RS-DDH gives the point defect Cr_{Ti} in half-Heusler PtTiGe (x_Cr = 25%) (remark: doubtful) a theoretical gap between filled and empty levels of 0.112 eV. GGA-PBEsol gives a neutral In-on-Ga antisite in InGaAs2 (P-4m2) (32-atom cell) a theoretical gap between filled and empty levels of 0.000 eV. GGA-PBEsol gives the point defect Y_{Cr} in hexagonal CrSi2 (x_Y = 16.7%) a theoretical gap between filled and empty levels of 0.000 eV. GGA-PBEsol gives the point defect Co_{Sn} in stannite-type SnHgCu2Te4 (1/4 substitution) (remark: doubtful: the moment doesn't fit the electron count, so bands are partly filled on this k-mesh) a theoretical gap between filled and empty levels of 0.000 eV. HSE06+D3(BJ) gives the point defect Bi_{Sn} in trigonal SnZrHf2Se8 (P3m1) (1/4 substitution) a theoretical gap between filled and empty levels of 0.000 eV. TM predicts that the neutral point defect Vac_{P} (site 6 of 6) in monoclinic Ga2In2P3As (Pm) (cell size N_atoms = 32) has a theoretical gap between filled and empty levels of 0.000 eV. HSE06 gives a neutral Be vacancy in RbBe4As3 (P4/mmm) (32-atom cell) a theoretical gap between filled and empty levels of 0.000 eV. GGA-PBEsol predicts that the neutral point defect Vac_{O} in a sheet of Pb2CaO2Cl2 (cell size N_atoms = 35) has a theoretical gap between filled and empty levels of 1.480 eV. HSE06 gives the neutral point defect Vac_{Al} in cubic AlPtTa (F-43m) (cell size N_atoms = 24) (remark: doubtful: the moment doesn't fit the electron count, so bands are partly filled on this k-mesh) a theoretical gap between filled and empty levels of 0.000 eV, a net spin moment of the cell of 1.25 μB and a largest spin moment on one atom of 0.217 μB. r²SCAN predicts that Cu substituting for Co (site 2 of 2) in CaCo2P2 (P3221) (1 in 12) has a theoretical gap between filled and empty levels of 0.000 eV. GGA-PBEsol predicts that Hg substituting for In in Ba3SmInS6 (R-3c) (1 in 4) has a theoretical gap between filled and empty levels of 0.000 eV. HSE06 predicts that Pb substituting for In (site 1 of 8) in In4P3Sb (P1) (1 in 16) has a theoretical gap between filled and empty levels of 0.000 eV.